With transition-state theory on optB88-vdW//r2SCAN+rVV10, we obtain for the reaction SiH2(NEt2)2 → C8H21N2Si* + H* (by C-H scission; SiH2(NEt2)2 = bis(diethylamino)silane) at a full inhibitor layer of butanethiol (bound by BuSH → C4H9S* + ½ H2; 5.7 per nm²) on bare Ru(0001) (1.57 nm² cell, gas at 10 Pa) (remark: not checked against measurements; a higher saddle may lie on the way; an unconfirmed saddle; assumes that the H is carried off; the inhibitors move aside, over an unknown barrier; with estimated vibrations) a log10 of net reaction events per site per second at 150 °C, disregarding competing reactions of -31.0, a log10 of net reaction events per site per second at 250 °C, disregarding competing reactions of -25.8 and a log10 of net reaction events per site per second at 350 °C, disregarding competing reactions of -22.2.

With transition-state theory on rev-vdW-DF2//r2SCAN+rVV10, we obtain for the reaction Cl* + HfCp(NMe2)3 → NMe2* + Hf(C5H5)Cl(NMe2)2 (HfCp(NMe2)3 = (cyclopentadienyl)tris(dimethylamido)hafnium) on β-Si₃N₄(0001) terminated with 6.0 Cl/nm² and 6.0 NH/nm² (10 Pa gas pressure, 1.50 nm² cell) (remark: this method missed its lab check on sticking probabilities) an Arrhenius activation energy for reaction from the adsorbed state (250 °C) of 2.74 eV, a log10(k/s⁻¹) from the adsorbed state at 250 °C of -17.9, a log k_b (base 10, backward reaction, s⁻¹) at 250 °C of -22.5 and a log10 of the reaction probability per surface collision at 250 °C of -32.6.

Calculations on H2O adsorbed on a full inhibitor layer of CF3COOH (bound by CF3COOH → C2OF3* + O* + ½ H2; 3.4 per nm²) on clean tungsten (110) surface (1.48 nm² surface unit cell) with transition-state theory on r2SCAN+rVV10 (remark: this method missed its lab check on layers' densities and losses) yield an Arrhenius activation energy of molecular desorption at 250 °C of 0.80 eV, a base-10 logarithm of the Arrhenius A factor for non-dissociative desorption in s⁻¹ at 250 °C of 16.1, a common logarithm of k_des in s⁻¹ for the molecularly adsorbed species leaving intact at 150 °C of 6.6, a common logarithm of k_des in s⁻¹ for the molecularly adsorbed species leaving intact at 250 °C of 8.4, a common logarithm of k_des in s⁻¹ for the molecularly adsorbed species leaving intact at 350 °C of 9.6 and a common logarithm of k_des in s⁻¹ for the molecularly adsorbed species leaving intact at 450 °C of 10.5.

Calculations on a full inhibitor layer of acetic acid (bound by AcOH → C2H3O2* + ½ H2) on bare cubic TaN(100), distorted (surface cell area 1.54 nm², 5.2 molecules nm⁻²) with rev-vdW-DF2//r2SCAN+rVV10 (remark: r2SCAN+rVV10 missed its lab check on layers' densities and losses; its electronic state is in doubt; r2SCAN+rVV10's magnetism here may be an artefact) yield a mean energy of reaction per molecule of -3.06 eV.

Calculations on an inhibitor layer of aniline (bound by aniline → C6H6N* + H*, opening a bond of the surface) on Si₀.₅Ge₀.₅(100) with Si–Ge dimers each carrying OH on the Si and H on the Ge, the OH alternating sides along the row (1.22 nm² surface unit cell) with rev-vdW-DF2//r2SCAN+rVV10 (remark: r2SCAN+rVV10 missed its lab check on layers' densities and losses; this layer may not form) yield a reaction energy per molecule for raising the grafting density from 0 to 0.8 nm⁻² of -0.77 eV.

Calculations on the reaction LaCp3 → C15H14La* + H* (by C-H scission, on the surface's metal atoms; LaCp3 = tris(cyclopentadienyl)lanthanum) at a full inhibitor layer of aniline (bound by aniline → C6H6N* + ½ H2; 4.5 per nm²) on bare TiN(100) (1.78 nm² cell) with r2SCAN+rVV10 (remark: other bonds change too) yield a Bader charge on the reacting C atom in the transition state of -0.47 e and a Bader charge on the reacting H atom in the transition state of 0.39 e.

With transition-state theory on rev-vdW-DF2//r2SCAN+rVV10, we obtain for the reaction [C4H9S]* + HfCl4 → Cl* + [C4H9S]HfCl3 at a full inhibitor layer of butanethiol (bound by BuSH → C4H9S* + ½ H2; 5.9 per nm²) on clean copper (100) surface (10 Pa gas pressure, 1.01 nm² cell) (remark: not checked against measurements; a higher saddle may lie on the way; from a constrained structure, not a true saddle; the true top may be higher; with estimated vibrations) an Arrhenius activation energy for reaction from the adsorbed state (250 °C) of 2.39 eV, a log10(k/s⁻¹) from the adsorbed state at 250 °C of -10.1 and a log10 of the reaction probability per surface collision at 250 °C of -24.9.

Calculations on H2 adsorbed on a full inhibitor layer of butyltrihydroxysilane (bound by Si(nBu)(OH)3 + H* → SiC4H11O2* + H2O; 2.8 per nm²) on amorphous SiO2 with 4.1 OH per nm² (1.45 nm² cell) with transition-state theory on HSE06-D3(BJ)//r2SCAN+rVV10 (remark: r2SCAN+rVV10 missed its lab check on layers' densities and losses; one patch of a glass that a learned potential made; the slab has a lower form) yield an Arrhenius activation energy of molecular desorption at 250 °C of 0.00 eV, a common logarithm of k_des in s⁻¹ for the molecularly adsorbed species leaving intact at 150 °C of 12.5, a common logarithm of k_des in s⁻¹ for the molecularly adsorbed species leaving intact at 250 °C of 12.5, a common logarithm of k_des in s⁻¹ for the molecularly adsorbed species leaving intact at 350 °C of 12.5 and a common logarithm of k_des in s⁻¹ for the molecularly adsorbed species leaving intact at 450 °C of 12.5.

Calculations on the reaction Ru(tmm)(CO)3 → Ru(tmm)(CO)2* + CO (Ru(tmm)(CO)3 = tricarbonyl(trimethylenemethane)ruthenium) at a full inhibitor layer of butylphosphonic acid (bound by BuPO3H2 + OH* → PC4H10O3* + H2O; 3.4 per nm²), less one molecule per cell, on amorphous MoO₃ surface bearing 4.1 OH groups per square nanometer, a model of the native oxide on Mo metal (1.46 nm² surface unit cell) with r2SCAN+rVV10 (remark: not checked against measurements; a structure isn't fully relaxed; from a constrained structure, not a true saddle; one patch of a glass that a learned potential made; the reference layer relaxed to a lower form) yield an E_TS relative to the separated reactants of 1.72 eV, an activation energy from the adsorbed state of 2.33 eV and a ΔE_TS, inhibited minus uninhibited surface, each at its best site of 0.93 eV.

Calculations on H2 adsorbed on a full inhibitor layer of butyl(dimethylamino)dimethylsilane (bound by SiMe2(nBu)(NMe2) + H* → SiC6H15* + C2H7N; 2.7 per nm²) on amorphous Al₂O₃ surface with an OH density of 7.2 nm⁻² (10 Pa gas pressure, 1.11 nm² cell) with transition-state theory on rev-vdW-DF2//r2SCAN+rVV10 (remark: r2SCAN+rVV10 missed its lab check on layers' densities and losses; one patch of a glass that a learned potential made; the slab has a lower form) yield a log10(θ) at adsorption-desorption equilibrium for the intact molecule, 250 °C, reactions ignored of -9.5.

Calculations on the reaction Ru(dmpd)* + H2 → RuH(dmpd)* + H* (with that H on an atom that held the fragment) on amorphous TiO₂ surface with 4.1 OH per nm², after ligand-exchange chemisorption O-H* + Ru(dmpd)2 → O-Ru(dmpd)* + Hdmpd (10 Pa gas pressure, 1.46 nm² cell) with transition-state theory on HSE06-D3(BJ)//r2SCAN+rVV10 (remark: not checked against measurements; one patch of a glass that a learned potential made; the precursor's own reaction is doubtful) yield an Arrhenius activation energy for reaction from the adsorbed state (250 °C) of 0.55 eV, a log10(k/s⁻¹) from the adsorbed state at 250 °C of 7.4, a log k_b (base 10, backward reaction, s⁻¹) at 250 °C of 7.0 and a log10 of the forward turnover frequency in s⁻¹ at 250 °C, neglecting the reverse reaction of 1.5.

Calculations on the reaction C2H5O* + H2O → EtOH + OH* at a full inhibitor layer of ethanol (bound by EtOH + OH* → C2H5O* + H2O; 5.6 per nm²) on Cu2O(100) with 5.6 bridging OH per nm² (a model of copper's native oxide) (1.43 nm² cell) with HSE06-D3(BJ)//r2SCAN+rVV10 (remark: r2SCAN+rVV10 missed its lab check on layers' densities and losses) yield an activation energy from the adsorbed state of 0.81 eV, an E_TS relative to the separated reactants of 0.70 eV and a ΔE, separated reactants → separated products of 0.18 eV.

With transition-state theory on optB88-vdW//r2SCAN+rVV10, we obtain for the reaction InCp → In* + C5H5* (InCp = (cyclopentadienyl)indium) at a full inhibitor layer of (dimethylamino)trimethylsilane (bound by SiMe3(NMe2) → SiC5H14N* + ½ H2; 2.0 per nm²), less one molecule per cell, on clean molybdenum (110) surface (10 Pa gas pressure, 1.54 nm² cell) (remark: not checked against measurements; with estimated vibrations) a log10 of net reaction events per site per second at 150 °C, disregarding competing reactions of 4.2, a log10 of net reaction events per site per second at 250 °C, disregarding competing reactions of 4.0 and a log10 of net reaction events per site per second at 350 °C, disregarding competing reactions of 3.5.

Calculations on the reaction C5H9O2* + H2O → tBuCOOH + OH* at a full inhibitor layer of pivalic acid (bound by tBuCOOH + OH* → C5H9O2* + H2O; 3.3 per nm²) on amorphous HfO₂ surface with an OH density of 6.7 nm⁻² (1.19 nm² surface unit cell) with optB88-vdW//r2SCAN+rVV10 (remark: r2SCAN+rVV10 missed its lab check on layers' densities and losses; one patch of a glass that a learned potential made) yield an energy of the adsorbed products relative to the separated reactants of -0.15 eV, a ΔE, separated reactants → separated products of 0.95 eV and a by-product desorption energy of 1.10 eV.

With transition-state theory on optB88-vdW//r2SCAN+rVV10, we obtain for the reaction Mo(NtBu)2(NMe2)* + H2 → MoH(NtBu)2* + HNMe2 on wurtzite CoO(0001) with 5.7 bridging OH per nm² (a model of cobalt's native oxide), carrying the product of O-H* + Mo(NtBu)2(NMe2)2 → O-Mo(NtBu)2(NMe2)* + HNMe2 (10 Pa gas pressure, 1.40 nm² cell) (remark: not checked against measurements; the reference surface relaxed to a lower form; this method nearly closes the oxide's gap; with estimated vibrations) an Arrhenius activation energy for reaction from the adsorbed state (250 °C) of 1.30 eV, a log10(k/s⁻¹) from the adsorbed state at 250 °C of -2.4, a log k_b (base 10, backward reaction, s⁻¹) at 250 °C of 0.8, an Arrhenius-form activation energy for release of the gaseous product from the surface at 250 °C of 1.11 eV, a log10 of the desorption rate constant of the gaseous product in s⁻¹ at 250 °C of 7.3 and a log10 of the reaction probability per surface collision at 250 °C of -14.7.

Calculations on the reaction Si-H* + MoCl5 → Si-MoCl4* + HCl on OH- and H-passivated Si(100)-(2×1) with one of each on every dimer and the OH groups lined up on a single side of the row (1.18 nm² surface unit cell) with optB88-vdW//r2SCAN+rVV10 (remark: r2SCAN+rVV10 missed its lab check on barriers; a lower path may exist; a lower, reacted state exists; includes a surface proton's move) yield an activation energy from the adsorbed state of 1.51 eV.

With rev-vdW-DF2//r2SCAN+rVV10, we obtain for the reaction Ru(chd)(CO)2* + H2 → Ru(chd)(CO)(H2)* + CO (with further changes of bonds) on AlN(0001), with NH2 on three in four of the top Al atoms and NH3 on the rest, carrying the product of Ru(chd)(CO)3 → Ru(chd)(CO)2* + CO (1.00 nm² surface unit cell) (remark: not checked against measurements; a higher saddle may lie on the way; other bonds change too; the ligand could probably leave far faster unaided; the polar slab has an unscreened field; the reference surface relaxed to a lower form; the saddle may be that of another motion; the surface rearranged as it relaxed) a largest E_a from a path minimum of 2.63 eV.

Calculations on bis(ethylcyclopentadienyl)ruthenium adsorbed on a full inhibitor layer of (dimethylamino)trimethylsilane (bound by SiMe3(NMe2) + H* → SiC3H9* + C2H7N; 2.5 per nm²) on amorphous Si2N2O with 1.7 NH2, 3.4 OH and 3.4 NH per nm² (1.18 nm² cell) with transition-state theory on rev-vdW-DF2//r2SCAN+rVV10 (remark: not checked against measurements; one patch of a glass that a learned potential made; the slab has a lower form; with estimated vibrations) yield a common logarithm of k_des in s⁻¹ for the molecularly adsorbed species leaving intact at 150 °C of 12.5.

Calculations on the reaction [C4H9S]* + MoCl5 → Cl* + [C4H9S]MoCl4 at a full inhibitor layer of butanethiol (bound by BuSH → C4H9S* + ½ H2; 6.5 per nm²), less one molecule per cell, on clean (110) surface of NiAl (10 Pa gas pressure, 0.92 nm² cell) with transition-state theory on r2SCAN+rVV10 (remark: not checked against measurements; a lower path may exist; each molecule is taken to wait as the bound ion; from a constrained structure, not a true saddle; the reference layer relaxed to a lower form; the top may be a constrained point on the way into the layer; with estimated vibrations) yield a log10 of the reaction probability per surface collision at 400 °C of -3.1.